DFT results

## Ga2AsSb [Pmm2]
SevenNet-0+D3(BJ) (machine-learned potential) results
E_f: -0.18 eV/atom

## KCuInS3 [Imm2]
PET-MAD-S 1.6 (machine-learned potential) results
E_f: -0.55 eV/atom

## Ti2MoN3 [P-3m1]
PET-OMat-S (machine-learned potential) results
E_f: -1.25 eV/atom

## Ga3N2Bi [I-4m2]
PET-OMAD-S (machine-learned potential) results
E_f: -0.16 eV/atom

## YSc2N3 [P-3m1]
PBEsol results
E_f: -1.98 eV/atom

## Sn3Ge3N8 [Pm]
PET-OMat-S (machine-learned potential) results
remark: doubtful: the cell isn't fully relaxed
E_f: 0.16 eV/atom

## LaInAs [I41md]
LDA results
remark: doubtful: it includes the strain energy of another functional's geometry
E_f: -0.73 eV/atom

## Cu2NiIn [F-43m]
PBE results
E_f: -0.01 eV/atom

## Gd3AgSnTe7 [P63]
PBE+U results
E_f: -1.14 eV/atom

## GePbCSn [P3m1]
PBEsol results
E_f: 0.67 eV/atom

## YGa5 [P6/mmm]
PBE results
E_f: -0.18 eV/atom

## Heusler LiPd2Ge [Fm-3m]
PET-OMat-S (machine-learned potential) results
E_f: -0.61 eV/atom

## chromium monoboride [Pnma]
MACE-MPA-0 (machine-learned potential) results
E_f: -0.53 eV/atom
measured: CrB (Cmcm): formation enthalpy = -75.3 kJ/mol (298.15 K)

## TaV7N8 [Fmm2]
LAK results
remark: doubtful: it includes the strain energy of another functional's geometry
E_f: -1.25 eV/atom

## NbIr [Pmma]
PBEsol results
E_f: -0.52 eV/atom

## LiCdO2 [R-3m]
PBEsol results
E_f: -1.07 eV/atom

## Li3Ag3PAs [P3m1]
r²SCAN results
remark: doubtful: it includes the strain energy of another functional's geometry
E_f: -0.38 eV/atom

## W2TiVS8 [Cmm2]
LAK results
remark: doubtful: it includes the strain energy of another functional's geometry
E_f: -0.78 eV/atom

## thallous triiodide [I4/mmm]
vdW-DF results
E_f: -0.69 eV/atom

## In2Al2P3Sb [Amm2], Imm2 order
PET-MAD-S 1.6+D3(BJ) (machine-learned potential) results
E_f: -0.38 eV/atom

## LiSbS2 [R-3m]
PET-OMAD-S (machine-learned potential) results
E_f: -0.70 eV/atom

## CrMoN2 [Pmm2]
PBEsol results
E_f: -0.63 eV/atom

## TaNbO5 [Pm]
LDA results
remark: doubtful: it includes the strain energy of another functional's geometry
E_f: -3.07 eV/atom

## Cd2HgSeTe2 [P3m1]
PBE+D3(BJ) results
remark: doubtful: it includes the strain energy of another functional's geometry
E_f: -0.30 eV/atom